Cd3O2Cl2 in P21/c, (001) surface, 8.9 Å film by HSE06 -> calculated band gap 3.10 eV
monoclinic Be₂ZnSe₃(010) surface in Cc, #9, 11.3 Å film by r2SCAN -> calculated band gap 3.04 eV
tetragonal Fe₄Ge(110) surface in I4/m, #87, 8.7 Å film by HSE12s -> calculated band gap 0.00 eV
trigonal In₃SbTe₂(10-10) surface in P-3m1, #164, 3.7 Å film by r2SCAN -> calculated band gap 0.00 eV
monoclinic Pd₈AuZn₂(001) surface in C2/m, #12, 17.8 Å film by HSE12 -> calculated band gap 0.00 eV
Y2Pt2Sn in P4/mbm, (100) surface, 3.8 Å film by HISS+SOC -> calculated band gap 0.00 eV
tetragonal MoNi₈(100) surface in I4/mmm, #139, 11.2 Å film by HSE06 -> calculated band gap 0.00 eV
trigonal Mn₆CN₂ in P-31m, #162 by HSE06 -> calculated band gap 0.00 eV
orthorhombic Sc₈P₄SeS₃ in Fmm2, #42 by HSE06 -> calculated band gap 0.00 eV
BaCoSi₂, (100) slab, about 10 Å thick (on the ordered crystal's own axes), with La for the outermost Ba by AM05 -> calculated band gap 0.00 eV
cubic K₃WS₄ in I-43m, #217 by WC -> calculated band gap 0.00 eV
LaY4Ag in P4/mmm, (110) surface, 10.1 Å film by HSE06 -> calculated band gap 0.00 eV
orthorhombic VS₂ in Cmce, #64 by rev-vdW-DF2+SOC -> calculated band gap 0.00 eV
Ti4O5 in I4/m by r2SCAN -> calculated band gap 0.00 eV
cubic MnRuNiGa in F-43m, #216 by PBEsol+SOC -> calculated band gap 0.00 eV
SrRhBi in P21/m, (010) surface, 11.3 Å film by HSE06 -> calculated band gap 0.00 eV
EuCrO₃, (001) slab, about 8 Å thick by HSE06 (remark: not the ground state; doubtful) -> calculated band gap 0.92 eV
trigonal Ba₃P₂S₈ in P-3m1, #164 by PBE0-1/3 -> calculated band gap 4.43 eV
Zn5S4Te in I-4, (100) surface, 17.4 Å film by HSE06 -> calculated band gap 2.52 eV
rhombohedral LaPt₄CuGa₂(11-20) surface in R-3m, #166, 6.4 Å film by HSE06 -> calculated band gap 0.00 eV
orthorhombic Zr₈Zn₂CdInC₄ in Imm2, #44 by N12 -> calculated band gap 0.00 eV
orthorhombic Na₃BrI₂(010) surface in Immm, #71, 9.4 Å film by HSEsol -> calculated band gap 4.48 eV
monoclinic CaTl₂Br₄ in C2/m, #12 by sX-LDA -> calculated band gap 3.73 eV
tetragonal CaSc₂Pt₃ in P4/mmm, #123 by HISS -> calculated band gap 0.00 eV
tetragonal ScCoNiGe₂(100) surface in I-4m2, #119, 3.8 Å film by HSEsol -> calculated band gap 0.00 eV
tetragonal GeSi₂(101) surface in I4₁/amd, #141, 15.2 Å film, hydrogen-capped by PBEsol -> calculated band gap 0.77 eV
orthorhombic Pb₂Sn₂Se₂STe in Amm2, #38 by PBE0-1/3 -> calculated band gap 1.55 eV
orthorhombic BaCaHgBi₂ in Cmc2₁, #36 by MS-PBEl -> calculated band gap 0.00 eV
rhombohedral ordered PbS₀.₂Te₀.₈ in R-3m, #166 by HSE06 -> calculated band gap 1.02 eV
Ca5Ag4Zn, (101) film, about 7 Å thick ({510} on the underlying cubic axes), with Au for the outermost Ag by HISS+SOC -> calculated band gap 0.00 eV
rhombohedral Ti₇Co₆(10-11) surface in R-3m, #166, 8.3 Å film by HSE06 -> calculated band gap 0.00 eV
tetragonal Mg₅Pb₃S₄Se₂Te₂ in I4mm, #107 by HSE06 -> calculated band gap 0.00 eV